First-principles data

Crystal  Symmetry  Case  Method  Remark  Work function [eV]  experiment
intermetallic Ru2Ir3Zn(110) surface  P4/mmm  11.5 Å thick film  DFT-PBEsol  -  5.2  -
indium telluride (In3Te)  P4/mmm  (110) surface plane, 13.9 Å thick film  DFT-HSE06  -  4.0  -
molybdenum chromium carbide (MoCrC)  P3m1  (11-20) surface plane, 4.4 Å thick film  TASK  -  3.4  -
GaAl3PSb3(11-20) surface  R3m  6.4 Å thick film  DFT-PBEsol  -  5.0  -
tantalum vanadium germanide (Ta4VGe3)  I4/mcm  (101) surface plane, 11.1 Å thick film  DFT-HSE06  -  4.2  -
ScZr5Zn4  P4/mmm  (110) surface, 9.2 Å film  DFT-PBEsol  -  3.9  -
hafnium vanadium selenide (HfVSe4)  P2_1/m  two-dimensional crystal, N = 2 layers  HSE06+D3(BJ)  doubtful: the cells may be in different spin or electronic states, so their differences needn't come from the stated change  6.1  -
barium yttrium sulfide (Ba2YS3)  -  (10-10) slab, approximately 14 Å thick, indexed in the ordered unit cell, with Ca on the outermost Ba sites  DFT-r2SCAN  -  3.4  -
intermetallic Fe2CoNi(110) surface  Pmmm  8.1 Å thick film  DFT-r2SCAN  -  4.9  -
intermetallic Ti3Co2Al3(10-10) surface  P-62m  5.8 Å thick film  WC  -  3.7  -
intermetallic La3Ru2Cu4(110) surface  C2/m  7.8 Å thick film  DFT-HSE06  -  3.0  -
intermetallic La4PdZn(101) surface  P4/mcc  9.3 Å thick film  WC  -  2.1  -
ordered Ta2Ge0.5Si0.5(101) surface  P4/mcc  5.9 Å thick film  BEEF-vdW  -  4.1  -
β-USi2(11-20) surface  -  6.0 Å thick film  PBEsol+SOC  -  3.9  USi2 (phase not stated): work function 3 eV (thermionic emission)
ZrTaSi  P4/nmm  (100) surface, 9.5 Å film  DFT-PBEsol  -  4.1  -
intermetallic MgLaZnIn(110) surface  F-43m  7.7 Å thick film  HSEsol  -  3.8  -
Fe2Co3  -  (0001) film, about 10 Å thick ({111} on the underlying cubic axes)  DFT-r2SCAN  not the ground state  4.9  -
Ba2La4As3N2(101) surface  I4/mmm  4.8 Å thick film  DFT-HSE06  -  2.1  -
intermetallic Ru2PtNiAl4(110) surface  P4mm  10.6 Å thick film  DFT (LDA)  -  5.1  -
intermetallic FeSn  -  (10-11) slab, with a thickness of about 8 Å  DFT (LDA)  -  4.7  -
intermetallic TaNb6Mo2(100) surface  C2/m  4.9 Å thick film  HSEsol  -  3.6  -
intermetallic NiSn6Bi(110) surface  C2/m  3.4 Å thick film  HISS  doubtful  4.6  -
LaNiCuSi2  I-4m2  (100) surface, 8.2 Å film  DFT-r2SCAN  -  3.9  -
calcium iron carbide (CaFeC)  -  (100) slab, approximately 12 Å thick, indexed in the ordered unit cell, with Cd on the outermost Ca sites  DFT-r2SCAN  -  4.3  -